When GdSeF in P4/nmm is calculated with DFT (r2SCAN), the density is 7.71 g/cm³, the energy above competing phases is -5 meV/atom and the cohesive energy is 5.63 eV/atom.

We ran DFT (r2SCAN) on CdIrLu₄ in #216 and found that its density is 11.43 g/cm³, its energy above competing phases is -5 meV/atom, its cohesive energy is 4.81 eV/atom and its states at Fermi level is 0.84 per eV per atom.